{"compound": "RhCu5 intermetallic", "space_group": "C2/m, monoclinic", "system": "(010) surface, 5.4 Å film", "method": "PBEsol", "specific surface energy [J m⁻²]": 2.0}
{"compound": "BaSrCdAs2", "space_group": "Cmc21", "system": "(010) surface, 8.7 Å film", "method": "CHGNet 0.3.0+D3(BJ) (machine-learned potential)", "specific surface energy [J m⁻²]": 0.6}
{"compound": "tantalum aluminum silicide (Ta4AlSi)", "space_group": "I422, tetragonal", "system": "(100) surface, 9.3 Å film", "method": "SOGGA", "remark": "doubtful: it includes the strain energy of another functional's geometry", "specific surface energy [J m⁻²]": 3.2}
{"compound": "Fe3GaAl", "space_group": "R-3m", "system": "(10-11) surface, 8.3 Å film", "method": "PET-OMat-S (machine-learned potential)", "specific surface energy [J m⁻²]": 1.7}
{"compound": "(010) ordered In0.75Ga0.25P0.75Sb0.25 surface", "space_group": "Amm2, orthorhombic", "system": "16.7 Å film", "method": "PBEsol", "specific surface energy [J m⁻²]": 0.7}
{"compound": "TaIrZn2 intermetallic", "space_group": "I-4m2, tetragonal", "system": "(100) surface, 6.3 Å film", "method": "PET-OMat-S (machine-learned potential)", "specific surface energy [J m⁻²]": 1.7}
{"compound": "LaGa3Al intermetallic", "space_group": "I4mm, tetragonal", "system": "(100) surface, 9.0 Å film", "method": "PBEsol", "specific surface energy [J m⁻²]": 0.8}
{"compound": "Zr4CN3", "space_group": "P-3m1", "system": "(11-20) surface, 8.0 Å film", "method": "r2SCAN+D3(BJ)-ATM", "specific surface energy [J m⁻²]": 3.0}
{"compound": "SrAuBi intermetallic", "space_group": "P63mc, hexagonal", "system": "(11-20) surface, 7.2 Å film", "method": "PET-OMat-S (machine-learned potential)", "specific surface energy [J m⁻²]": 0.5}
{"compound": "(010) MgSiPAs surface", "space_group": "Cc, monoclinic", "system": "16.5 Å film", "method": "PBEsol", "specific surface energy [J m⁻²]": 0.8}
{"compound": "(100) Ruddlesden-Popper Sr2TiO4 surface", "system": "5.8 Å film", "method": "HSE06", "specific surface energy [J m⁻²]": 1.1}
{"compound": "Zr6GeSb2", "space_group": "P-62m", "system": "(10-10) surface, 19.5 Å film", "method": "HSE06", "remark": "doubtful: it includes the strain energy of another functional's geometry", "specific surface energy [J m⁻²]": 1.6}
{"compound": "titanium vanadium carbide (Ti2V3C4)", "space_group": "C2/m, monoclinic", "system": "(001) surface, 19.0 Å film", "method": "HISS", "remark": "doubtful: it includes the strain energy of another functional's geometry", "specific surface energy [J m⁻²]": 2.5}
{"compound": "(110) antifluorite Li2S surface", "space_group": "Fm-3m, cubic", "system": "4.0 Å film", "method": "r2SCAN", "specific surface energy [J m⁻²]": 0.6}
{"compound": "Sc5CoAg4 intermetallic", "space_group": "P4/mmm, tetragonal", "system": "(110) surface, 9.2 Å film", "method": "PBEsol", "specific surface energy [J m⁻²]": 1.3}
{"compound": "RbClF", "space_group": "I4/mmm", "system": "(110) surface, 8.4 Å film", "method": "HSE06", "specific surface energy [J m⁻²]": 0.1}